Q: What does transition-state theory on r²SCAN+rVV10 give for Nb_1 on clean GaN(10-10) (remark: this method missed its lab check on barriers; the adatom is metastable, as it's lower once it enters or rearranges the surface; assumes that the spin changes freely along the path)?
A: The hop frequency per pathway in the second easiest direction at 25 °C is 2.8e-40 s⁻¹, the hop frequency per pathway in the second easiest direction at 100 °C is 1.4e-29 s⁻¹, the hop frequency per pathway in the second easiest direction at 250 °C is 2.2e-17 s⁻¹ and the hop frequency per pathway in the second easiest direction at 400 °C is 1.3e-10 s⁻¹.

Task: estimate the transition-state theory on r²SCAN+rVV10 with PBEsol's prefactor result for a single Sb adatom on the Rh(110) surface (remark: this method missed its lab check on barriers; the slab's magnetism may be an artefact).
Answer: hop frequency per pathway in the second easiest direction at 25 °C 8.7e-13 s⁻¹, hop frequency per pathway in the second easiest direction at 100 °C 6.7e-08 s⁻¹, hop frequency per pathway in the second easiest direction at 250 °C 0.025 s⁻¹ and hop frequency per pathway in the second easiest direction at 400 °C 31 s⁻¹

Q: What does transition-state theory on PBEsol with r²SCAN+rVV10's prefactor give for a single P adatom on bare AlN(10-10) (remark: the same calculation in r2SCAN+rVV10 missed its lab check on barriers)?
A: The hop frequency per pathway in the second easiest direction at 25 °C is 5.2e-26 s⁻¹, the hop frequency per pathway in the second easiest direction at 100 °C is 3e-18 s⁻¹, the hop frequency per pathway in the second easiest direction at 250 °C is 2.1e-09 s⁻¹ and the hop frequency per pathway in the second easiest direction at 400 °C is 0.00017 s⁻¹.